ordered Mg0.5Hg0.5Se0.5S0.5 in R3m was studied in r2SCAN+SOC, where its valence-band spin splitting equals 0.00 meV, its spin splitting of the conduction band equals 0.00 meV and its linear spin-splitting coefficient of the conduction band equals 0.33 eV Å.

LaNi2Si3 in I4/mmm was studied in r²SCAN, where its La 5d partial density of states at the Fermi level per eV per La atom equals 0.71, its La 4f partial density of states at the Fermi level per eV per La atom equals 0.086, its Ni 3d partial density of states at the Fermi level per eV per Ni atom equals 0.52 and its Si 3p partial density of states at the Fermi level per eV per Si atom equals 0.30.

Sc2TiSnN in P4/mmm was studied in r²SCAN, where its scandium 3d occupation number per atom equals 1.9, its EF-referenced center of mass of the occupied Sc 3d partial DOS equals -2.49 eV, its titanium 3d occupation number per atom equals 2.8, its EF-referenced center of mass of the occupied Ti 3d partial DOS equals -2.02 eV, its tin 5s occupation number per atom equals 1.4 and its EF-referenced center of mass of the occupied Sn 5s partial DOS equals -8.49 eV.

Ba3Mg4Zn4 in Immm was studied in r²SCAN, where its plasma energy equals 3.22 eV, its rms Fermi velocity ⟨v_F²⟩^(1/2) equals 3.96 ×10⁵ m/s, its bulk resistivity × electron mean free path equals 20.5 ×10⁻¹⁶ Ω m², its ħω_p,min equals 2.94 eV, its highest plasma frequency ωp in any direction equals 3.68 eV and its ρ0λ along the best axis equals 15.7 ×10⁻¹⁶ Ω m².

Ba2PmAg5S6 in C2/m was studied in r2SCAN shifted to the HSE06 gap (remark: 4f levels left out), where its calculated optical absorption onset relative to Eg equals 0.32 eV, its photon energy at which the direct absorption coefficient reaches 10 μm⁻¹ equals 3.25 eV, its optical absorption coefficient for vertical transitions at a wavelength of 589 nm equals 0.00 per μm and its ideal PCE at 0.5 μm absorber thickness (direct transitions only) equals 11.1 %.

Within r2SCAN+U, MnZr(BO3)2 in R-3 is found to have a dE_g/dP of -40.3 meV/GPa, a calculated bandgap volume deformation potential αV of 5.69 eV, a calculated direct band gap deformation potential ∂Eg,dir/∂ln V of 5.67 eV, a fractional change in magnetic moment per fractional change in volume of 0.06 and a B of 141 GPa.

Within r2SCAN+rVV10, ScHBrCl in P6_3mc is found to have an average electron effective mass of 2.20 mₑ.

Ba3P6O6N8 in P-3 was studied in r²SCAN, where its elastic stiffness constant C11 equals 226 GPa, its elastic stiffness constant C12 equals 70.3 GPa, its elastic stiffness constant C13 equals 40.5 GPa, its elastic stiffness constant C33 equals 141 GPa, its elastic stiffness constant C44 equals 46.4 GPa and its elastic stiffness constant C14 equals 18.2 GPa.